DFT results

1. Σ73 (1 1 12)[1-10] symmetric tilt grain boundary in bcc Ta: DFT (r2SCAN) (remark: not checked against measurements) work of separation 4.64 J m-2
2. the (102)[010] symmetric tilt grain boundary in C11b WSi2: DFT (r2SCAN) (remark: not checked against measurements; a lower structure may exist) work of separation 3.05 J m-2
3. the Σ11 (113)[1-10] symmetric tilt grain boundary in bcc W: DFT (PBEsol) (remark: not checked against measurements) work of separation 5.59 J m-2
4. C11b-MoSi2(110)/N (7.1 nm⁻²)/C11b-MoSi2(110) stack, listed in order from bottom to top, close-packed rows aligned in plane: DFT (PBEsol) (remark: the same calculation in r2SCAN missed its lab check; an idealized interface) interface-stack work of separation, weakest plane 3.02 J m-2
5. θ-CuAl2(110) homojunction with Al/Al2 terminations and an interfacial B coverage of 8.2 atoms nm⁻², listed in order from bottom to top, close-packed rows aligned in plane: RPBE (remark: the same calculation in r2SCAN missed its lab check; an idealized interface; the parted faces rebuild; a lower structure may exist) interface-stack work of separation, weakest plane 1.78 J m-2
6. the Σ3 (112)[1-10] symmetric tilt grain boundary in fluorite NiSi2: DFT (r2SCAN) (remark: not checked against measurements) work of separation 2.19 J m-2
7. the Σ13 (510)[001] symmetric tilt grain boundary in bcc Nb: DFT (PBEsol) (remark: not checked against measurements) work of separation 4.13 J m-2
8. Σ13 (320)[001] symmetric tilt grain boundary in rock-salt ZrN: DFT (r2SCAN) (remark: not checked against measurements) work of separation 2.34 J m-2
9. Σ51 (117)[1-10] symmetric tilt grain boundary in CsCl-type IrAl: DFT (r2SCAN) (remark: not checked against measurements) work of separation 4.08 J m-2
10. Σ17(334)[1-10] symmetric tilt grain boundary of fcc silver: DFT (PBEsol) (remark: not checked against measurements; a lower structure may exist; the cut leaves faces that lie above the crystal's plain ones; may depend on the cell's size) work of separation 1.91 J m-2
11. the Σ57 (445)[1-10] symmetric tilt grain boundary in bcc Mo: DFT (PBEsol) (remark: not checked against measurements) work of separation 4.72 J m-2
12. the (20-27)[1-210] symmetric tilt grain boundary in hcp Ru: DFT (r2SCAN) (remark: not checked against measurements; a lower structure may exist; the work of separation may be too high; may not be converged; the cut leaves faces that lie above the crystal's plain ones) work of separation 5.25 J m-2
13. the (-203) twin boundary in β-Ga2O3: hybrid DFT (HSE06) (remark: not checked against measurements; may depend on the cell's size) work of separation 1.38 J m-2
14. Σ21 (4-21)[11-2] symmetric tilt grain boundary in CsCl-type RhAl: RPBE (remark: not checked against measurements) work of separation 2.46 J m-2
15. Σ31 (7-32)[11-2] symmetric tilt grain boundary in diamond-cubic Si: hybrid DFT (HSE06) (remark: not checked against measurements; may depend on the cell's size) work of separation 2.48 J m-2
16. Σ5 (210)[001] symmetric tilt grain boundary in rock-salt TaC: DFT (r2SCAN) (remark: not checked against measurements) work of separation 3.26 J m-2
17. Σ33(714)[11-2] STGB in an fcc aluminum bicrystal: DFT (r2SCAN) (remark: not checked against measurements) work of separation 1.62 J m-2
18. Σ67 [1-10](337) STGB in fcc Au: RPBE (remark: not checked against measurements; a lower structure may exist; the work of separation may be too high; may not be converged; may depend on the cell's size) work of separation 1.03 J m-2
19. symmetric Σ9 [1-10] tilt grain boundary with (114) boundary plane in fcc Ir: DFT (r2SCAN) (remark: not checked against measurements; a lower structure may exist; the work of separation may be too high; may not be converged) work of separation 4.85 J m-2
20. the Σ9 (221) twin boundary in B20 CoSi: RPBE (remark: not checked against measurements) work of separation 3.16 J m-2
21. the (20-23) twin boundary in WC-type MoP: RPBE (remark: not checked against measurements) work of separation 3.03 J m-2
22. the Σ3 (552)/(112)[1-10] asymmetric tilt grain boundary in bcc Fe: RPBE (remark: not checked against measurements) work of separation 3.34 J m-2
23. Σ51 (117)[1-10] symmetric tilt grain boundary in rock-salt TiN: RPBE (remark: not checked against measurements) work of separation 1.09 J m-2
24. [1-210](10-15) STGB of hcp Os: DFT (PBEsol) (remark: not checked against measurements) work of separation 5.50 J m-2
25. the Σ9 (552)/(-1-12)[1-10] asymmetric tilt grain boundary in fcc Rh: DFT (r2SCAN) (remark: not checked against measurements) work of separation 3.88 J m-2
26. Σ3 (111)[1-10] symmetric tilt grain boundary in CsCl-type NiAl: DFT (r2SCAN) (remark: not checked against measurements) work of separation 3.69 J m-2
27. Σ49 (9-14)[11-2] symmetric tilt grain boundary in fcc Cu: DFT (r2SCAN) (remark: not checked against measurements) work of separation 2.82 J m-2
28. the Σ5 (210)[001] symmetric tilt grain boundary in L12 Al3Sc: DFT (PBEsol) (remark: not checked against measurements) work of separation 2.36 J m-2
29. the (01-12) twin boundary in corundum Al2O3: DFT (PBEsol) (remark: not checked against measurements) work of separation 3.02 J m-2
30. Σ11 (441)/(-2-25)[1-10] asymmetric tilt grain boundary in rock-salt MgO: DFT (PBEsol) (remark: not checked against measurements) work of separation 2.28 J m-2
31. Σ83 (735)[11-2] symmetric tilt grain boundary in rock-salt TiC: RPBE (remark: not checked against measurements) work of separation 3.03 J m-2
32. (31-44) TB in WC-type TaN: DFT (r2SCAN) (remark: not checked against measurements; a lower structure may exist; the cut leaves faces that lie above the crystal's plain ones) work of separation 3.98 J m-2